{"compound": "wurtzite AlN", "space_group": "P63mc", "system": "N on Al's site, charge +1, Cs symmetry", "method": "r2SCAN", "average N–N bond length over 3 bonds to the defect N [Å]": 1.509, "total spin moment m_spin [μB]": 1}
{"compound": "c-boron nitride", "system": "N_B, 0 charge state, C_3v configuration", "method": "PBEsol at r2SCAN's lattice", "average N–N bond length over 3 bonds to the defect N [Å]": 1.434}